{"formula": "low-cristobalite SiO₂(101) (single-silanol coverage: 4.9 nm⁻²)", "case": "loss peak (mostly the O-H stretch of weakly hydrogen-bonded OH bonded to Si) in the infrared difference spectrum (after less before, reacting groups only, field normal to the surface, 20 cm-1 line width) of the step O-H* + HfCp(NMe2)3 → O-Hf(NMe2)3* + CpH, computational cell 1.6 nm² in area", "xc": "r2SCAN+rVV10", "remark": "such values missed their lab check in r2SCAN+rVV10; the product may have lower forms", "wave number (harmonic) [cm^-1]": 3696}
{"formula": "reaction Ir(C2H4)2(acac)* → Ir(C2H4)2* + acac* on Ir(111) precovered with 5.0 C2H5 per nm²", "case": "1.61 nm² cell, acac: acetylacetonate", "xc": "r2SCAN+rVV10//rev-vdW-DF2", "remark": "the same calculation in rev-vdW-DF2 missed its lab check on clean surfaces' barriers; the barrier may be too high, as the path starts above the reactants' lowest state; DFT didn't follow the whole path", "reaction barrier measured from the adsorbed reactant [eV]": 2.55, "apparent activation barrier, referenced to the gas-phase reactant [eV]": 1.65}
{"formula": "monoclinic zirconium oxide", "sg": "P2₁/c", "case": "niobium substitutional on zirconium complexed with a gallium substitutional on zirconium (Nb_Zr–Ga_Zr), charge +1, spin 1/2, about C1 symmetry, nucleus: Nb with 7 O at 1.93 to 2.31 Å, part of the defect, 4.1 Å from the atom with the most spin", "xc": "DD-PBE0 on HSE06 geometries", "remark": "not checked against measurements; a lower, rearranged state exists", "C_Q(⁹³Nb) [MHz]": -88.1}
{"formula": "bare tetragonal SrTiO3(001), SrO-ended", "case": "ordered monolayer of the alcohol C4H10O (R-OH → RO* + H*, R = butyl, H* on a surface anion)", "xc": "BEEF-vdW on rev-vdW-DF2 geometries", "remark": "this kind of calculation missed its lab check", "surface coverage giving the lowest energy per molecule, out of 3.3 and 4.95 [molecules/nm²]": 3.30}
{"formula": "monoclinic hafnium dioxide", "case": "silicon substitutional on hafnium complexed with a scandium substitutional on hafnium (Si_Hf–Sc_Hf), charge -2, spin 1/2, about C1 symmetry, nucleus: O with 1 Si at 1.68 Å, 1 Hf at 2.09 Å and 1 Sc at 2.15 Å, 1.68 Å from the atom with the most spin", "xc": "DD-PBE0 on HSE06 geometries", "isotropic ¹⁷O hyperfine constant A_iso [MHz]": -33.0, "¹⁷O anisotropic HFCC A_aniso (A∥ = A_iso + 2A_aniso) [MHz]": -8.59, "oxygen-17 quadrupole coupling constant (QCC) [MHz]": -2.52, "N↑ − N↓ in the atom's Voronoi cell [electrons]": 0.050}
{"formula": "dissociation of adsorbed SiH₄ into adsorbed SiH₃ and adsorbed H on the Si-terminated (111) surface of CoSi₂ precovered with 2.7 cyclopentadienyl (Cp) per nm²", "case": "slab area 1.49 × 10⁻¹⁴ cm² per cell", "xc": "harmonic transition-state theory on r2SCAN+rVV10//rev-vdW-DF2", "remark": "the same calculation in rev-vdW-DF2 missed its lab check on clean surfaces' barriers; the barrier may be too high, as the path starts above the reactants' lowest state; the layer rearranges into a higher form than its reference, and a lower one may exist; the search may have missed a lower arrangement of the layer; the saddle is mainly another motion than the bond's breaking", "log10(k_f/s⁻¹) at 200 °C": 2.0, "log10(k_f/s⁻¹) at 300 °C": 3.6, "log10(k_f/s⁻¹) at 400 °C": 4.7, "log10(k_rev/s⁻¹) at 300 °C, per site at unit coverages": -1.1, "log10 of the reactive uptake coefficient at 300 °C, excluding site blocking by the layer": -8.3}
{"formula": "bare TiN(100) surface", "case": "surface Ti atom (bonded to 5 N, and to Cl and W of the adsorbate; level with the adsorbate-free surface's top heavy atom) beside reacted WCl6 (split into Cl4W (on N and Ti) and 2 × Cl (on Ti)), at a coverage of 0.86/nm²", "xc": "RPBE ΔSCF on r2SCAN+rVV10 geometries", "remark": "its lab check passed, but had no case like this; other products may be lower", "Ti 2p3/2 BE shift from the substrate signal [eV]": 0.06}
{"formula": "bixbyite In2O3", "sg": "Ia-3", "case": "Co on In's site, on the In site with 6 O neighbours at a mean 2.18 Å, net spin 1 μB at charge +1 and 2 μB at charge 0, in a metastable form at charge 0", "xc": "DFT-r2SCAN", "remark": "a lower electronic state was found; the host also self-traps holes; such barriers missed their lab check, and real ones can be far lower", "non-radiative hole-capture barrier by Marcus theory, starting from charge state 0 [eV]": 0.02}
{"formula": "clean (0001) surface of β-Si₃N₄", "case": "C atom (in C5MoO5; bonded to O and Mo, and to N of the surface; C-O 1.27 Å, C-Mo 2.06 Å, C-surface N 1.44 Å) of reacted Mo(CO)6 (split into C5MoO5 (on N and Si) and CO (on N and Si)), at a coverage of 0.67/nm²", "xc": "r2SCAN on r2SCAN+rVV10 geometries", "remark": "the surface is metastable, as it has a lower form; other products may be lower", "ground-state Bader charge of C [e]": 0.98}
{"formula": "gas-phase ion-pair formation e⁻ + HfF3(NMe2) → HfF3⁻ + NMe2⁺ (rearranged) + e⁻", "xc": "B2GP-PLYP-D3(BJ)//ωB97X-D3(BJ)", "remark": "not checked against measurements", "thermodynamic threshold energy at 0 K [eV]": 8.70}
{"formula": "the reaction HI* → H* + I* on Mo(110) precovered with 2.9 (CH3)3CN per nm²", "case": "1.75 nm² cell", "xc": "harmonic transition-state theory on RPBE//rev-vdW-DF2", "remark": "the saddle is mainly another motion than the bond's breaking; the reactant is unbound in this method, so this means little", "log10(k_f/s⁻¹) at 200 °C": 11.8, "log10(k_f/s⁻¹) at 300 °C": 11.9, "log10(k_f/s⁻¹) at 400 °C": 12.0}
{"formula": "TiO₂ (anatase, 16 f.u.) with Ti partially replaced by 1 Gd and 1 Ta", "case": "stress-free P1 cell, most stable atomic arrangement found, axes from the ideal anatase lattice (a ≤ b), evaluated for a single domain at 0 K with strain clamped", "xc": "r2SCAN+rVV10 with PBEsol's Born charges and ε∞", "remark": "this method missed its lab check; the cell is polar, so this may be a frozen ferroelectric's response", "smallest principal value of the zero-frequency dielectric tensor": 27.3, "intermediate principal value of the static permittivity tensor": 51.2, "largest principal zero-frequency dielectric constant": 58.5}
{"formula": "(CH₃)₂NNH₂* dissociation into N(CH₃)₂* and NH₂* on Ru(0001) with 2.0 preadsorbed CH₂CHCHCH₂ per nm²", "case": "slab area 1.02 × 10⁻¹⁴ cm² per cell", "xc": "RPBE//rev-vdW-DF2", "remark": "the reactant is unbound in this method, so this means little", "reaction barrier measured from the adsorbed reactant [eV]": 0.30}
{"formula": "GaN", "sg": "P63mc", "case": "recoiling Ga atom, wurtzite structure, bonded to 4 N, 192-atom cell at 0 K, kicked along [0.78 0.11 -0.89 -1], 52° from pointing at a bonded neighbour, on a line that passes 1.1 Å from the Ga atom 4.4 Å ahead, one trajectory after a recoil of 29.7 eV", "xc": "PBEsol on r2SCAN geometries", "remark": "not checked against measurements", "stored energy E_stored of the displacement damage after structural relaxation [eV]": 10.70}
{"formula": "reaction NiCpN* → NiN* + (Cp)* on Al-terminated Ni2Al3(10-11)", "xc": "RPBE//rev-vdW-DF2", "remark": "the surface itself rearranges; only an estimate, as no saddle converged; further bonds break past the saddle", "reaction barrier measured from the adsorbed reactant [eV]": 1.01}
{"formula": "diamond cubic Si", "sg": "Fd-3m", "case": "As on Si's site next to Sb on Si's site, net spin 0 μB at charge +2 and 1 μB at charge +1", "xc": "HISS", "remark": "the pair isn't bound at some charges", "mass-weighted structural difference ΔQ = (Σ m_i ΔR_i²)^½ between charge states +2 and +1 [amu^½ Å]": 1.43, "largest atomic displacement between the +2 and +1 charge states [Å]": 0.09}
{"formula": "adsorbed NiCl on the Ni-terminated δ-phase Ni₂Si(100) slab (lattice parameters b < a < c) with a preadsorbed N(CH₃)₂ coverage of 3.8 nm⁻²", "case": "slab area 1.05 × 10⁻¹⁴ cm² per cell", "xc": "r2SCAN+rVV10//rev-vdW-DF2", "remark": "the same calculation in rev-vdW-DF2 missed its lab check on clean surfaces; the layer rearranges into a higher form than its reference, and a lower one may exist", "formation energy relative to Ni(s), HCl(g) and H₂(g) [eV]": -1.56, "change in adsorption energy relative to the clean surface (positive = weaker binding) [eV]": -0.11}
{"formula": "the reaction Al(CH3)Cl2* → AlCl2* + CH3* on Al/Ru-terminated RuAl(110)", "xc": "rev-vdW-DF2", "aluminum-carbon distance in the activated complex (bond being broken) [Å]": 2.34, "TS imaginary mode frequency with a frozen slab (absolute value) [cm^-1]": 145, "transition-state net Bader charge of the adsorbate [e]": 0.09, "ZPE difference between transition state and initial state [eV]": -0.03}
{"formula": "hydroxylated α-Al₂O₃(0001), with 15.3 bridging OH per nm²", "case": "reaction O-H* + GeMe4 → O-GeMe3* + CH4 (first ligand exchange), simulation box cross-sectional area: 1.37 nm2", "xc": "RPBE//r2SCAN+rVV10", "remark": "r2SCAN+rVV10 missed its lab check on barriers", "E_act (adsorbed reactants → TS) [eV]": 3.21, "relative energy of the TS (separated reactants = 0) [eV]": 3.48, "reverse barrier from the adsorbed products [eV]": 1.82, "overall barrier for reaction and desorption, taken as the largest uphill energy difference from any earlier to any later state [eV]": 3.48}
{"formula": "AlN(101̄0) fully covered with Al-NH₂ and N-H groups (one NH₂ per top Al, one H per top N)", "case": "Sn atom (in C6H18N3Sn; bonded to 3 N, and to 2 N of the surface) of the adsorbed product of the step N-H* + Sn(NMe2)4 → N-Sn(NMe2)3* + HNMe2, at a coverage of 1.08/nm²", "xc": "PBEsol ΔSCF on r2SCAN+rVV10 geometries", "remark": "not checked against measurements; the product may have lower forms", "Sn 3d5/2 BE shift referenced to Sn bonded to 4 N in the free tetrakis(dimethylamino)tin molecule [eV]": -1.75}
{"formula": "wurtzite ZnO", "sg": "P63mc", "case": "Mg on Zn's site next to Si on Zn's site, charge +2, Cs symmetry, local vibrational mode: the highest of 9 found about its light atoms", "xc": "PBEsol at r2SCAN's lattice", "remark": "its lab check passed, but had no case like this; further local modes may be missing", "wave number within the harmonic approximation [cm^-1]": 809}
{"formula": "gaseous Y(OH)", "case": "name: hydroxoyttrium", "xc": "G0W0@ωB97X-D3(BJ)//ωB97X-D3(BJ)", "remark": "not checked against measurements", "binding energy of the occupied level numbered 1 from the HOMO, degenerate sets counted once [eV]": 6.0, "binding energy of the occupied level numbered 2 from the HOMO, degenerate sets counted once [eV]": 12.0, "binding energy of the occupied level numbered 3 from the HOMO, degenerate sets counted once [eV]": 16.4, "binding energy of the occupied level numbered 4 from the HOMO, degenerate sets counted once [eV]": 29.3, "binding energy of the occupied level numbered 5 from the HOMO, degenerate sets counted once [eV]": 33.9}
{"formula": "amorphous oxide with a metal composition of In:Ga:Zn = 3:2:1", "case": "O atom (bonded to 3 In and 1 Ga; 2.65 Å from the defect) at interstitial H (charge -1; as H on metal; nearest metals Ga at 1.6 Å, Ga at 2.9 Å, In at 3.0 Å, Zn at 3.5 Å and Ga at 3.5 Å)", "xc": "HSE06 on r2SCAN geometries", "remark": "such values missed their lab check; a learned potential made the glass; usually not the lowest form at this charge", "NQCC C_Q for ¹⁷O [MHz]": -1.61}
{"formula": "Rh(acac)(CO)₂/O₂/H₂ thermal ALD process for Rh on Rh(100)", "case": "doses: 10 Pa for 2 s then 100 Pa for 10 s then 100 Pa for 10 s, with 5 s purges, acac: acetylacetonate", "xc": "a mean-field microkinetic model on RPBE//rev-vdW-DF2 (worse than guessing on published processes)", "remark": "this model missed its lab check; the model has no sink for the precursor's carbon, so any that stays limits growth; saturation is unsure, as dense layers rebuild the surface; self-limited growth", "net areal density of Rh atoms added per cycle at 100 °C [atoms/nm²]": 0.83, "net areal density of Rh atoms added per cycle at 200 °C [atoms/nm²]": 1.8, "net areal density of Rh atoms added per cycle at 300 °C [atoms/nm²]": 1.8}